Pt2CuB2 in P-3m1 | r2SCAN | B0: 144 GPa
BiThZr in I4/mmm, (116) face | PBEsol | surface energy per unit area: 1.26 J m-2
Sc3TiAs4 in Cmmm | r2SCAN | crystallographic density Dx: 5.12 g cm⁻³ | energy relative to competing phases: 32 meV/atom | atomization energy per atom: 4.96 eV/atom | total DOS at the Fermi energy: 0.32 per eV per atom
KMn2O12P3 in R-3c | r2SCAN+U | net magnetization: 0.00 μB per atom
double perovskite CoLu2MnO6 | HSE06 | theoretical bandgap energy: 2.92 eV
Ag2Se in Cmcm, neutral Ag vacancy, Ag-rich | r2SCAN | E_form: 0.14 eV
CuAu-ordered InAlAs2 in P-4m2 | HSE06 | theoretical minimum vertical gap between the valence and conduction bands: 1.53 eV
O14Sc7Y3 in P1 | r2SCAN | net magnetization: 0.00 μB per atom
Al2CaLi4 in I4/mmm | r2SCAN | B0: 33 GPa
CdO2Rb2 in C2/c | G₀W₀@r2SCAN (with r2SCAN's spin-orbit coupling added) | theoretical lowest direct G₀W₀ quasiparticle gap including SOC: 3.20 eV | theoretical G0W0+SOC direct–fundamental gap difference: 0.00 eV
IrOsSb2Zr2 in P-4m2, (001) face | r2SCAN | surface energy per unit area: 1.65 J m-2
Ba3OPt in Pm-3m | r2SCAN+rVV10 | crystallographic density Dx: 7.14 g cm⁻³ | energy relative to competing phases: 184 meV/atom | atomization energy per atom: 4.48 eV/atom | total DOS at the Fermi energy: 0.69 per eV per atom
TlInF4 in P21/m | r2SCAN+rVV10 | net magnetization: 0.00 μB per atom
BaF6Ge in R-3m | HSE06 | theoretical bandgap energy: 8.56 eV
Sc3V13C14 in R32 | r2SCAN | formation energy: -0.60 eV/atom
Fe5O6 in P1 | r2SCAN+U+rVV10 | B0: 139 GPa
Al9Co2La in P6/mmm | r2SCAN | G-modulus: 60 GPa | modulus of elasticity in tension: 149 GPa
Ge2Zr in Cmmm | r2SCAN | theoretical bandgap energy: 0.00 eV; vs experiment: Ge2Zr (oC12 (ZrSi2), Cmcm): band gap = 0 eV (a metal, no gap)
CdZnTe2 in R3m | HSE06+D3 | theoretical minimum vertical gap between the valence and conduction bands: 1.79 eV | theoretical energy gap including spin-orbit interaction: 1.48 eV | crystallographic density Dx: 5.91 g cm⁻³ | energy relative to competing phases: 20 meV/atom
O11S2Sb2 in R32, (0001) face | r2SCAN+rVV10 | ionization energy (IE) calculated with a semilocal XC functional: 9.66 eV | electron affinity (semilocal DFT): 6.62 eV
S3Se4Ta21 in Pmm2 | r2SCAN | formation energy: -0.45 eV/atom
Bi5Nb3O16 in P2 | r2SCAN | crystallographic density Dx: 7.71 g cm⁻³ | energy relative to competing phases: 7 meV/atom | atomization energy per atom: 5.17 eV/atom
F15LiTa2Zn2 in R-3c | r2SCAN | hole self-trapping energy: 0.96 eV | depth of the in-gap state of the self-trapped hole: 3.53 eV
Nd6O7Se2 in P-3m1 | r2SCAN | V/N: 18.1 Å3/atom